Computed values

According to GGA-PBEsol, SrCoHgGa₂ in P4/mmm, no. 123 has an atomic volume of 21 Å3/atom.